Computed values

Calculations on ZrMoCN (P-3m1, trigonal) (under biaxial strain of +3% in the (0001) plane) with GGA-PBE yield a V/N of 12.0 A^3/atom.
Calculations on tetragonal BaSrHf2O6 (P4/mmm, No. 123) (+0.5% isotropic strain within the (110) plane) with GGA-PBEsol yield a V/N of 14.1 A^3/atom.
Calculations on wurtzite CdS (P6<sub>3</sub>mc, hexagonal) (uniaxially strained by +2% along [11-20]) with GGA-PBEsol yield a unit cell dimension a of 4.120 Å, a unit-cell edge length c of 6.687 Å, a D<sub>calc</sub> of 4.810 g/cm³, a nearest-neighbor distance averaged over all atoms of 2.527 Å, a shortest S–neighbor distance in the first coordination shell of 2.527 Å and a largest S–ligand distance in the first coordination shell of 2.533 Å. Experiment gives unstrained CdS (P63mc) a = 5.83 Å and a density of 4.82 g/cm³ (300 K).
Calculations on ordered NbS<sub>0.25</sub>Se<sub>1.75</sub> (P3m1, trigonal) (under biaxial strain of -3% in the (0001) plane) with r2SCAN+rVV10 (remark: doubtful) yield a density of states N(E) averaged over approximately E<sub>F</sub> ± 0.4 eV of 0.649 states/eV per atom.